Q: What does r²SCAN give for tetragonal La3Ge6N11 (space group P4bm)?
A: The Ge–N nearest-neighbor distance is 1.79 Å and the La–N nearest-neighbor distance is 2.47 Å.

Task: estimate the r²SCAN result for triclinic In3Sr8 (space group P-1).
Answer: Sr–In nearest-neighbor distance 3.38 Å

Task: estimate the r2SCAN+rVV10 result for triclinic C24H28N4O4 (space group P-1).
Answer: C–H nearest-neighbor distance 1.08 Å, O–N nearest-neighbor distance 1.26 Å, C–N nearest-neighbor distance 1.28 Å and shortest C–C bond length 1.39 Å

Task: estimate the r²SCAN result for ScCoNiSi2 (space group I-4m2).
Answer: Co–Si nearest-neighbor distance 2.25 Å, Ni–Si nearest-neighbor distance 2.25 Å and Sc–Si nearest-neighbor distance 2.93 Å

Q: What does r2SCAN+rVV10 give for monoclinic C5H3AgN6 (space group P21/c)?
A: The C–H nearest-neighbor distance is 1.08 Å, the C–N nearest-neighbor distance is 1.33 Å, the shortest N–N bond length is 1.33 Å and the Ag–N nearest-neighbor distance is 2.23 Å.

Q: What does r²SCAN give for monoclinic Sn5Pd2Mg4 (space group P2/m)?
A: The Mg–Pd nearest-neighbor distance is 2.72 Å, the Pd–Sn nearest-neighbor distance is 2.77 Å and the Mg–Sn nearest-neighbor distance is 3.07 Å.

Q: What does r²SCAN give for monoclinic FeCaSi2 (space group P21/m)?
A: The Fe–Si nearest-neighbor distance is 2.30 Å and the Ca–Si nearest-neighbor distance is 2.96 Å.

Q: What does r²SCAN give for PdAu6Al2 (space group C2/m)?
A: The Au–Al nearest-neighbor distance is 2.68 Å and the Pd–Al nearest-neighbor distance is 2.70 Å.

Q: What does r2SCAN+U give for tetragonal Mn4La2Sr2O11 (space group I4/mmm)?
A: The Mn–O nearest-neighbor distance is 1.83 Å, the Sr–O nearest-neighbor distance is 2.73 Å and the La–O nearest-neighbor distance is 2.74 Å.

Task: estimate the r²SCAN result for tetragonal AuTaTi2 (space group P4/mmm).
Answer: Ti–Ta nearest-neighbor distance 2.78 Å and Ti–Au nearest-neighbor distance 2.83 Å

Q: What does r2SCAN+rVV10 give for monoclinic ScLi3I6 (space group C2)?
A: The Li–I nearest-neighbor distance is 2.89 Å and the Sc–I nearest-neighbor distance is 2.89 Å.

Task: estimate the r2SCAN+rVV10 result for monoclinic GdI3 (space group C2/m).
Answer: Gd–I nearest-neighbor distance 3.05 Å

Q: What does r²SCAN give for orthorhombic Sn2WTi8 (space group Immm)?
A: The Ti–W nearest-neighbor distance is 2.48 Å, the shortest Ti–Ti bond length is 2.77 Å and the Ti–Sn nearest-neighbor distance is 2.86 Å.

Task: estimate the r²SCAN result for tetragonal In6MgLa (space group P4/mmm).
Answer: Mg–In nearest-neighbor distance 3.19 Å, shortest In–In bond length 3.20 Å and La–In nearest-neighbor distance 3.39 Å

Task: estimate the r²SCAN result for tetragonal Zn3Au4CuSr2 (space group P-4m2).
Answer: Au–Zn nearest-neighbor distance 2.54 Å, Cu–Au nearest-neighbor distance 2.60 Å and Sr–Cu nearest-neighbor distance 3.38 Å

Task: estimate the r²SCAN result for orthorhombic Mo5Ti (space group Cmmm).
Answer: shortest Mo–Mo bond length 2.71 Å and Ti–Mo nearest-neighbor distance 2.73 Å